DFT results

1. InGa$_7$As$_8$ [P1, triclinic]: GGA-PBEsol unit cell dimension a 4.026 Å, b-axis length 7.767 Å, unit-cell parameter c 12.55 Å
2. In$_2$GaAl$_3$N$_6$ [Cm, monoclinic], C substituting for N (next to 3 Al and 1 In), sublattice concentration 1/18: r²SCAN+D4 total magnetic moment per cell 1 μ_B, maximum local spin moment 0.352 μ_B
3. YSc$_2$Al$_2$N$_5$ [R3m, rhombohedral]: PET-OMAD-S (machine-learned potential) bulk elastic modulus 202 GPa
4. tetragonal perovskite strontium zirconate: SevenNet-0 (machine-learned potential) E$_f$ -3.26 eV atom⁻¹ [expt.: SrZrO3 (Pnma): formation enthalpy -1767.3 kJ/mol (298 K)]
5. ZrRuNiSi2 [I-4m2], neutral Ni vacancy, 25-atom cell: GGA-PBE DOS near E$_F$ (about ±0.4 eV) 0.564 states/eV per atom
6. Be$_4$TeO$_7$ [F$\bar{4}$3m, cubic], neutral Te vacancy, 48-site supercell: HSE06@PBE calculated energy separation between the highest filled and lowest empty states 2.311 eV, maximum local spin moment 0.501 μ_B
7. SO$_6$I$_2$ [C2/c, monoclinic], 2D form, number of layers: 1: HSE06@PBE conduction band minimum below the vacuum level 4.92 eV
8. GaInN$_2$ [P3m1, trigonal], neutral N interstitial, 36 atoms per supercell, pure elements as reference: SevenNet-l3i5 (machine-learned potential) defect formation enthalpy ΔH$_f$ 2.10 eV